DFT results

tetragonal MgIn2SiP4 [I-42m], carriers: electrons | PBEsol, with HSE06's band energies | electron mobility from full matrix elements, along the best axis: 750 cm²/(V s) | electron mobility in the basal plane, where the crystal is tetragonal, trigonal or hexagonal: 750 cm²/(V s) | electron mobility along c, where the crystal is tetragonal, trigonal or hexagonal: 490 cm²/(V s) | weighted electron mobility, the mobility times the density-of-states mass to the power 3/2: 180 cm²/(V s) | momentum relaxation time of electrons: 100 fs | size of the Seebeck coefficient with 10¹⁸ electrons per cm³, by that model: 320 μV/K